When interstitial H near the interface of amorphous Al2O3 on SnO(001) (4.9 Å into the amorphous Al2O3 from interface 2, bonded to 1 O at charge +1, bonded to 2 Al at charge -1) is calculated with HSE06+D3(BJ) (remark: one site in one model; one charge is only metastable; its depth differs with its charge; this method missed its lab check), the ε(+1/-1) − E_VBM, SnO is 0.34 eV, the conduction band minimum of SnO minus the (+1/-1) charge transition level is -0.09 eV, the +1/-1 CTL referenced to the VBM of amorphous Al2O3 is 3.70 eV, the EC − Et (+1/-1, a-Al2O3) is 1.74 eV, the ε(0/-1) − E_VBM, SnO is -1.04 eV and the conduction band minimum of SnO minus the (0/-1) charge transition level is 1.28 eV.